Crystal; Space group; System; Method; Remark; Result
CaCo₄Sn₆; I4̄2m; -; HSE06; doubtful: it includes the strain energy of another functional's geometry; ΔEf -0.02 eV atom⁻¹
(101̄0) Cs₂SrMnBr₆ surface; P3̄m1; thickness t = 13.3 Å; r2SCAN; -; net magnetic moment μ 0.50 Bohr magnetons per atom